DFT results

With HSE06 + one-dimensional multiphonon theory, we obtain for the S_Si–O_i pair in silicon (Si) (total spin moment of 0 μB in the +2 charge state and 1 μB in the +1 charge state) (remark: such values missed their lab check badly, and real capture can be far faster) a direct multiphonon-emission cross section for valence-band hole capture at 300 K, q = +1 of 5.5e-18 cm², a direct multiphonon-emission cross section for valence-band hole capture at 150 K, q = +1 of 2.9e-19 cm², a direct multiphonon-emission cross section for valence-band hole capture at 450 K, q = +1 of 2.7e-17 cm², a nonradiative hole capture coefficient at 300 K, direct multiphonon emission, for a centre initially in charge state +1 of 8.5e-11 cm³/s and an apparent activation energy Eσ for hole capture at charge +1, from the cross-section near 300 K of 0.11 eV.
Calculations on MoO2(acac)2 adsorbed on Mo(110) precovered with 9.1 CO per nm² (1.75 nm² cell, acac: acetylacetonate) with rev-vdW-DF2 yield a nearest-neighbour distance from adsorbate Mo to surface Mo of 2.52 angstrom, a shortest adsorbate-to-substrate O–Mo bond distance of 2.02 angstrom, a largest C-C bond length inside the adsorbate of 1.49 angstrom, a d_max(Mo-O) within the adsorbate of 2.12 angstrom and a d_max(C-O) within the adsorbate of 1.34 angstrom.
With r²SCAN, we obtain for an O atom (bonded to 1 In and 2 Ga; 3.34 Å from the defect) (the higher in shift of 2 such) at an O vacancy (charge 0; the missing O was bonded to 3 In and 1 Ga; nearest metals In at 1.7 Å, Ga at 2.1 Å, In at 2.3 Å, In at 2.4 Å and Ga at 3.0 Å) in amorphous InGaO_x (In/Ga = 1/2) (remark: not checked against measurements; a learned potential made the glass; with the core hole its sign may differ) an initial-state O 1s binding energy relative to the average for oxygen in the defect-free film of -0.39 eV and an initial-state O 1s core-level shift (CLS) from the same atom's binding energy in the pristine structure of -0.17 eV.
With transition-state theory on PBEsol with r2SCAN+rVV10's prefactor, we obtain for a single iron adatom at an A-type step, with its square microfacet, on Os(0001) (remark: the same calculation in r2SCAN+rVV10 missed its lab check on barriers) a per-path rate constant for adatom hopping on the terrace at 25 °C of 2.1e+06 s⁻¹, a per-path rate constant for adatom hopping on the terrace at 100 °C of 3.6e+07 s⁻¹, a per-path rate constant for adatom hopping on the terrace at 250 °C of 9.3e+08 s⁻¹ and a per-path rate constant for adatom hopping on the terrace at 400 °C of 5.6e+09 s⁻¹.
Calculations on an O atom (bonded to 2 Si at 1.61 to 1.65 Å with an angle of 153°; 3.5 Å from the defect's centre; 0.4 Å into the amorphous SiO2 from the interface) at a Si dangling bond (backed by three Si) (charge 0; spin moment 1 μB; 0.8 Å into the Si from the interface) in a stack of SiO2 layer on the (001) surface of silicon with HSE06 (remark: one small model of the interface) yield a ground-state intrinsic atomic orbital (IAO) charge on the oxygen atom of -0.90 e.
Calculations on O_i near the interfaces of the Hf0.5Zr0.5O2/SiO2/Si(001) stack (3.2 Å into the amorphous Hf0.5Zr0.5O2 from interface 3, the second interface of SiO2 with Hf0.5Zr0.5O2, bonded to 1 Hf + 2 Zr at charge -2, Fermi level at the VBM of Si, against O2 molecules) with r²SCAN (remark: one site in one model; not converged with the cell's size; not checked against measurements) yield a ΔEf, charge state -2 of -3.48 eV.
Calculations on interstitial O near the interface of amorphous HfO2 on amorphous InGa3Zn2O8 (2.5 Å into the amorphous HfO2 from interface 1, bonded to 2 Hf + 1 O at charge +2, bonded to 3 Hf + 1 Zn at charge -2, Fermi level at the VBM of amorphous InGa3Zn2O8, against O2 molecules) with HISS (remark: one site in one model; includes a wider rearrangement of the stack; the defect moves or rebonds away from this site; not checked against measurements) yield a ΔEf, charge state -2 of 6.82 eV.
With r²SCAN, we obtain for an O atom (bonded to 2 In and 2 Zn; 2.81 Å from the defect) at an O vacancy holding two H (charge 0; as two H on metals; the missing O was bonded to 3 In and 1 Zn; nearest metals In at 1.7 Å, Zn at 2.3 Å, In at 2.4 Å, In at 2.7 Å and In at 3.6 Å) in amorphous In-Zn oxide (In:Zn = 1:3) (remark: such values missed their lab check; a learned potential made the glass) a C_Q(¹⁷O) of -2.27 MHz and an asymmetry ηQ of the quadrupole coupling tensor of 0.49.